r²SCAN run on BaCu6As2 (space group P4/mmm) finished: resistivity times mean free path along worst axis = 25.5 ×10⁻¹⁶ Ω m²
r2SCAN+rVV10 run on C6H20Br2N2O2 (space group P-1) finished: mean Bader basin volume (C) = 8.4 Å³, mean Bader basin volume (H) = 4.6 Å³, mean Bader basin volume (O) = 18.6 Å³, mean Bader basin volume (N) = 8.8 Å³, mean Bader basin volume (Br) = 39.9 Å³
HSE run on emplectite (BiCuS2) finished: calculated band gap = 1.30 eV [experiment: band gap 1.65 eV]
r²SCAN run on monoclinic LiPa2O5 (space group C2/c) finished: energy of formation = -3.52 eV per atom
r²SCAN run on NaBeH3 (space group P21/c) finished: volume = 10.7 Å³ per atom
r²SCAN run on orthorhombic ScW3B4 (space group Pmm2) finished: volume = 10.8 Å³ per atom
r2SCAN+rVV10 run on alpha-Cu(H2PO2)2 finished: calculated least direct gap = 1.87 eV
r2SCAN+rVV10 run on triclinic C13H16N2O2S (space group P-1) finished: elastic constant (C44) = 7.3 GPa, elastic constant (C55) = 17.3 GPa, elastic constant (C66) = 3.4 GPa, elastic constant (C14) = 2.5 GPa, elastic constant (C15) = -2.3 GPa, elastic constant (C16) = -1.3 GPa
r2SCAN+U run on tetragonal Mn5SnO8 (space group I-4m2) finished: volume = 11.9 Å³ per atom
r²SCAN run on CoPt3 (space group Imm2) finished: plasma frequency = 5.71 eV, rms Fermi velocity = 4.31 ×10⁵ m/s, resistivity times mean free path = 7.96 ×10⁻¹⁶ Ω m², lowest plasma frequency = 5.14 eV, highest plasma frequency = 6.71 eV, resistivity times mean free path along best axis = 5.66 ×10⁻¹⁶ Ω m²
r2SCAN+rVV10 run on monoclinic Bi4Sb2S9 (space group C2/c) finished: calculated least direct gap = 1.82 eV, calculated band gap with spin-orbit coupling = 1.21 eV
r²SCAN run on cubic CaYPdAg (space group F-43m) finished: energy of formation = -0.52 eV per atom
r²SCAN run on monoclinic TiPdAu6 (space group C2/m) finished: calculated band gap with spin-orbit coupling = 0.00 eV
r²SCAN run on monoclinic CuZnAl (space group P2_1/m) finished: states at the Fermi level = 0.13 per eV per atom
r2SCAN+rVV10 shifted to the HSE06 gap run on monoclinic BaS2 (space group C2/c) finished: refractive index at 589 nm (perpendicular to the ab plane) = 2.10, refractive index at 589 nm (along b) = 2.20, refractive index at 589 nm (along a) = 2.51
r²SCAN run on tetragonal CuMg14ZnO16 (space group P4/mmm) finished: bulk modulus = 169 GPa
r2SCAN+U+rVV10 shifted to the HSE06 gap run on monoclinic Tl3VCl6 (space group P2_1/c) finished: calculated onset above band gap = 0.14 eV, onset of direct absorption at 10 per μm = 4.53 eV, direct absorption at 589 nm = 0.00 per μm, efficiency of an ideal solar cell 0.5 μm thick by direct absorption = 7.2 %
r2SCAN+rVV10 shifted to the HSE06 gap run on tetragonal HgCdS2 (space group I-42d) finished: refractive index at long wavelengths = 2.58, electronic permittivity = 6.64, refractive index at 589 nm = 2.69, birefringence at long wavelengths = 0.002, birefringence at 589 nm = 0.005, onset of direct absorption at 1 per μm = 1.27 eV
r2SCAN+rVV10 run on orthorhombic Rb2PdMoS4 (space group Fddd) finished: electron density of states mass = 2.6 m_e, effective density of conduction states at 300 K = 1e+20 per cm³, distance to the next conduction band = 0.00 eV, hole mass = 1.7 m_e, hole density of states mass = 2.5 m_e, effective density of valence states at 300 K = 9.9e+19 per cm³
r²SCAN run on MgZn3W4O16 (space group P2) finished: hole mass (at 11° from [10−1]) = 2.1 m_e, hole mass (along b) = 4.1 m_e, hole mass (at 12° from [101]) = 5.5 m_e
r2SCAN+rVV10 run on monoclinic Cs3AcTh2Te6 (space group C2/m) finished: mean Bader charge (Cs) = 0.73 e, mean Bader charge (Ac) = 1.79 e, mean Bader charge (Th) = 1.92 e, mean Bader charge (Te) = -1.30 e
r2SCAN+U+rVV10 run on triclinic TlMnBr4 (space group P-1) finished: volume = 30.4 Å³ per atom
r²SCAN run on orthorhombic Ba2Ni2Ag (space group Immm) finished: mean Bader charge (Ba) = 1.06 e, mean Bader charge (Ni) = -0.71 e, mean Bader charge (Ag) = -0.70 e
r2SCAN+rVV10 run on orthorhombic Ca3SbAs (space group Pmmn) finished: elastic constant (C11) = 88.2 GPa, elastic constant (C12) = 22.1 GPa, elastic constant (C13) = 39.1 GPa, elastic constant (C22) = 73.1 GPa, elastic constant (C23) = 19.1 GPa, elastic constant (C33) = 70.9 GPa